First-principles data

Calculations on the reaction Cu* + CH3COOH(g) → Cu vacancy holding 1 H + Cu(CH3COO)(g) at a top Cu atom (originally bonded to 1 O) on Cu2O(111) at zero adsorbate coverage (simulation cell with a 1.24 nm² cross-section parallel to the surface) with r²SCAN+rVV10 (remark: this method missed its lab check on which materials etch; its electronic state is in doubt) yield an overall reaction energy, normalised to the number of atoms removed of 2.41 eV.